[PBE] GaAl6BSb8 in P-42m, tetragonal: density ρ = 4.419 g/cm^3, mean NN distance = 2.582 Å, a = 6.115 Å, c lattice constant = 12.23 Å, average distance from the Sb site to its first coordination shell = 2.620 Å
[PBE] WCrSb2 (tungsten chromium antimonide) in P-6m2, hexagonal (remark: not the ground state): density ρ = 10.12 g/cm^3, mean NN distance = 2.754 Å, a = 3.453 Å, c lattice constant = 7.620 Å, mean distance between the chromium site and the 6 closest atoms = 2.751 Å
[PBEsol] antiperovskite Sc3InN in Pm-3m, cubic, (001)-plane biaxial strain: -3%: density ρ = 5.322 g/cm^3, mean NN distance = 2.339 Å, smallest first-neighbour distance of indium = 3.029 Å, first-shell In bond distance (max.) = 3.100 Å, out-of-plane strain ε⊥ for the (001) orientation = 1.510 %
[PBE] MgCu2Te2 (magnesium copper telluride) in P-4m2, tetragonal: density ρ = 5.527 g/cm^3, mean NN distance = 2.707 Å, a = 4.626 Å, c lattice constant = 5.709 Å, mean distance between the tellurium site and the 6 closest atoms = 2.742 Å
[PBEsol] AsGa2Al3N6 in Cm, monoclinic (remark: doubtful: the cell's symmetry or starting geometry may have kept it from a lower structure): density ρ = 4.572 g/cm^3, mean NN distance = 1.914 Å, a = 5.611 Å, lattice parameter b = 9.639 Å, c lattice constant = 5.095 Å, β (conventional cell) = 90.35 deg
[PBEsol] W2Co3Ni3 in Pmmm: density ρ = 13.15 g/cm^3, mean NN distance = 2.492 Å, a = 3.489 Å, lattice parameter b = 3.654 Å, c lattice constant = 7.135 Å, mean distance between the tungsten site and the 12 closest atoms = 2.525 Å
[PBEsol] AsGa2AlN4 in P-4m2, tetragonal: density ρ = 5.108 g/cm^3, mean NN distance = 1.959 Å, a = 3.216 Å, c lattice constant = 9.347 Å, mean distance between the nitrogen site and the 4 closest atoms = 1.991 Å
[PBE] rock-salt KBr in Fm-3m, cubic: density ρ = 2.624 g/cm^3, mean NN distance = 3.352 Å, a = 6.703 Å, mean distance between the bromine site and the 6 closest atoms = 3.352 Å [measured: density 2.75 g/cm³ (cubic, specific gravity), a = 6.578 Å (NaCl structure, x-ray diffraction)]